Calculated properties

HLE16 run on Zn4P6N12Se (space group I-43m, #217), carbon atom occupying a nitrogen lattice site (C_N), 1 in every 24 substituted finished: net spin moment of the cell = 0.997 μB, largest spin moment on one atom = 0.488 μB
LDA+U run on antiferrodistortive strontium titanate, silicon atom occupying an oxygen lattice site (Si_O) (4-fold site), 1 in every 24 substituted finished: net spin moment of the cell = 2 μB, largest spin moment on one atom = 0.460 μB
WC run on KC (space group I41/acd), P substituting for C, 1 in 16 finished: net spin moment of the cell = 1 μB, largest spin moment on one atom = 0.451 μB
r2SCAN run on CuAuF5 (space group C2/c), neutral Cu vacancy, 28-atom cell finished: net spin moment of the cell = 1 μB, largest spin moment on one atom = 0.794 μB
r2SCAN+rVV10 run on Sn3PtS7Te (space group R3m), Nb substituting for Pt, 1 in 4 (remark: doubtful) finished: net spin moment of the cell = 0.500 μB, largest spin moment on one atom = 0.347 μB
rVV10 run on WMoSTe3 (space group Cm, #8), vanadium atom occupying a tungsten lattice site, 1 in every 4 substituted (remark: doubtful: it relaxed to a cell whose proportions differ from the given one's by over 8%) finished: net spin moment of the cell = 0.544 μB, largest spin moment on one atom = 0.221 μB
r2SCAN+D3(BJ) run on YZnPS, neutral phosphorus antisite on the sulfur site (P_S) in a sheet, 32 atoms per supercell finished: net spin moment of the cell = 1 μB
r2SCAN+rVV10 run on PdNiF6 (space group R-3), Co substituting for Ni, 1 in 4 finished: net spin moment of the cell = 9 μB, largest spin moment on one atom = 2.750 μB